Simulation summary

Task: estimate the hybrid DFT (HSE06) result for a neutral vacant Cd site (next to 4 Se) in Cd₂Zn₃SSe₄ [R3m, no. 160] (30-atom supercell, elemental reference states) (remark: doubtful: it includes the strain energy of another functional's geometry).
Answer: ΔEf 3.90 eV

Task: estimate the SOGGA11 result for a neutral vacant Si site in Hf₃Cu₄Si₂ [P-62m, no. 189] (27-atom supercell, elemental reference states) (remark: doubtful: it includes the strain energy of another functional's geometry).
Answer: ΔEf 2.65 eV

Q: What does DFT (r2SCAN) give for a neutral vacant Si site in Cr₅MnSi₂ [P-4m2, no. 115] (32-atom supercell, elemental reference states)?
A: The ΔEf is 3.87 eV.

Task: estimate the DFT (r2SCAN) result for a neutral Sc interstitial in Sc2Ga2GeO8 [C2/m] (26-atom cell, from the pure elements).
Answer: ΔEf -1.21 eV

Task: estimate the PET-OMat-S (machine-learned potential) result for a neutral vacant H site (site 1 of 4) in Cs₂NH₅ [Cm, no. 8] (32-atom supercell, elemental reference states).
Answer: ΔEf 0.22 eV

Q: What does GAM give for neutral antisite Au on the Ag sublattice in Au₅Ag₂ [P-1, no. 2] (supercell of 28 atoms, under silver-rich conditions) (remark: doubtful: it includes the strain energy of another functional's geometry)?
A: The ΔEf is 0.08 eV.

Q: What does DFT (r2SCAN) give for a neutral vacant Pb site (site 1 of 2) in Mg₂Pb₂SnS₅ [R3m, no. 160] (30-atom supercell, elemental reference states)?
A: The ΔEf is 0.83 eV.

Task: estimate the DFT (r2SCAN) result for a neutral vacant Sc site in ScCu₆O₈ [Fm-3m, no. 225] (60-atom supercell, elemental reference states).
Answer: ΔEf 11.84 eV

Task: estimate the MACE-MPA-0 (machine-learned potential) result for a neutral Ga vacancy (site 3 of 5) in Ga5AlN4As2 [Cm] (36-atom cell, from the pure elements).
Answer: ΔEf 2.38 eV

Task: estimate the PET-OMat-S (machine-learned potential) result for a neutral vacant Sr site in Sr₂Pt₄PdGa₃ [P-4m2, no. 115] (30-atom supercell, elemental reference states).
Answer: ΔEf 3.37 eV

Task: estimate the DFT (r2SCAN) result for the neutral Al self-interstitial in Ti₄AlAsN₂ [P-6m2, no. 187] (32-atom supercell, elemental reference states).
Answer: ΔEf 1.95 eV

Task: estimate the DFT (LDA) result for a neutral vacant Au site in V₂AuS₄ [Imm2, no. 44] (35-atom supercell, elemental reference states) (remark: doubtful: it includes the strain energy of another functional's geometry).
Answer: ΔEf 0.16 eV

Task: estimate the PET-OMat-S (machine-learned potential) result for a neutral vacant K site in KNa₂Au₃As₂ [R-3m, no. 166] (32-atom supercell, elemental reference states).
Answer: ΔEf 1.44 eV

Task: estimate the r²SCAN+SOC result for a neutral In vacancy in Ni6In2BiSb [P-6m2] (30-atom cell, from the pure elements) (remark: doubtful).
Answer: ΔEf 2.82 eV

Task: estimate the DFT-PBEsol result for a neutral vacant Mo site in W₂Mo₂GeSi₇ [Cm, no. 8] (36-atom supercell, elemental reference states).
Answer: ΔEf 3.50 eV

Task: estimate the DFT-PBEsol result for a neutral vacant Sc site in Na₂YScSe₄ [P2/m, no. 10] (32-atom supercell, elemental reference states) (remark: doubtful).
Answer: ΔEf 7.69 eV